Computed values

With LDA on r2SCAN+rVV10 geometries, we obtain for an unsupported (001) nanosheet comprising 6 cationic layers of orthorhombic Pca21-HfO<sub>2</sub> (c as the polar axis, (1×2) cell, adsorbates: 2 OH⁻ (positive face) and 2 H⁺ (negative face), defects per 52 Å² cell: 2 Nd_Hf and 1 V_O, dopant site: outermost cation layer at the negative polar face) (remark: the same calculation in r2SCAN+rVV10 missed its lab check; the doped film is only metastable with the dopants in the middle) a segregation energy from the film's middle (negative if favorable) of -0.559 eV per Nd.